{"compound": "CuInTe2 (copper indium telluride)", "space_group": "R3m, No. 160", "method": "hybrid DFT (HSE06)", "remark": "doubtful: it includes the strain energy of another functional's geometry", "total energy with respect to the I-42d structure [meV per atom]": 53.66}
{"compound": "InSbF6", "space_group": "C2/m, No. 12", "system": "-1.5% [100] uniaxial strain", "method": "PET-MAD-S 1.6 (machine-learned potential)", "E_strained − E_unstrained [meV per atom]": 0.245, "uniaxial tensile stress (negative in compression) [GPa]": -0.291}
{"compound": "Y3AgO", "space_group": "P4/mbm, No. 127", "system": "keeping the Y3CuO lattice", "method": "v2-sregTM", "N(E) within ~0.2 eV of E_F [states/eV per atom]": 0.709}
{"compound": "Co2Pt2Cu3", "space_group": "C2/m, No. 12", "system": "ε_biax = +1.5% in the (001) plane, all other strains zero", "method": "HSE03", "N(E) within ~0.2 eV of E_F [states/eV per atom]": 0.330, "spin polarisation near the Fermi level [%]": -27.53, "maximum local spin moment [μ_B]": 2.356}
{"compound": "ordered Mg1.5Zn0.25Cd0.25CoSi", "space_group": "Cm, No. 8", "method": "SevenNet-l3i5 (machine-learned potential)", "min. optical phonon freq. at Γ (imag. as negative) [cm^-1]": 75.05}
{"compound": "Zn4Ag3", "space_group": "I4/mmm, No. 139", "method": "DFT (r2SCAN)", "N(E) within ~0.2 eV of E_F [states/eV per atom]": 0.215}
{"compound": "MnAl12", "space_group": "Im-3, No. 204", "system": "+1.5% equibiaxial strain in (001)", "method": "DFT (r2SCAN)", "N(E) within ~0.4 eV of E_F [states/eV per atom]": 0.282, "E_strained − E_unstrained [meV per atom]": 4.440, "avg. in-plane stress (+ = tension) [GPa]": 2.877}
{"compound": "HfMoSi", "space_group": "Pnma", "method": "PBEsol+DMFT", "maximum long-time d-shell magnetic moment in the paramagnetic phase [μ_B]": 0.046, "maximum equal-time d-shell moment [μ_B]": 1.723, "quasi-particle mass in units of the bare band mass": 1.062}
{"compound": "Ni3AuSn2Sb", "space_group": "Cm, No. 8", "system": "+3% equibiaxial strain in (001)", "method": "DFT (r2SCAN)", "lattice constant a [angstrom]": 12.37, "lattice parameter b [angstrom]": 4.164, "c-axis lattice parameter [angstrom]": 5.159, "ρ_calc [g/cm^3]": 9.693, "mean nearest-neighbour distance [angstrom]": 2.576, "distance from gold to the closest atom in its first coordination shell [angstrom]": 2.581}
{"compound": "ordered Mg0.25Cd0.75Se0.75Te0.25", "space_group": "Pmm2, No. 25", "system": "-0.5% equibiaxial strain in (001)", "method": "DFT-PBEsol", "cell volume per atom [Å³/atom]": 23.0}
{"compound": "ordered KInS1.5Te0.5", "space_group": "C2, No. 5", "system": "ε_biax = +2% in the (010) plane, all other strains zero", "method": "DFT-PBEsol", "E_strained − E_unstrained [meV per atom]": 3.751, "avg. in-plane stress (+ = tension) [GPa]": 0.967}
{"compound": "HfSnTe4", "space_group": "P-3m1, No. 164", "method": "rev-vdW-DF2", "cell volume per atom [Å³/atom]": 30.9}